Simulation summary

Calculations on Gd3Pt2AuIn3 (space group P-62m, hexagonal) with DFT-PBEsol yield an electronic density of states near the Fermi level (within about 0.2 eV) of 0.599 states/eV per atom, a near-EF spin polarization of -10.58 % and a maximum local spin moment of 6.990 Bohr magnetons.

Calculations on TiNi2Pt (space group P4/mmm) with DFT-r2SCAN (remark: doubtful: the average over energy may be far from the value at the Fermi level itself, and can even change the other way) yield an electronic density of states near the Fermi level (within about 0.2 eV) of 0.289 states/eV per atom.

With DFT-PBEsol, we obtain for wurtzite aluminum arsenide (space group P6_3mc, hexagonal) (-2% uniaxial strain along [0001]) a strain averaged over the two transverse directions of 0.426 %.

With MACE-MPA-0 (machine-learned potential), we obtain for IrCo2 (space group P-3m1, trigonal) an elastic stiffness constant C44 of 114.2 GPa, a polycrystalline Poisson's ratio ν (Hill average) of 0.274, a longitudinal wave velocity of the polycrystalline aggregate of 5.652 km/s, a transverse acoustic velocity vT in polycrystalline form of 3.152 km/s and an elastic-constant Debye temperature TD of 450.8 K.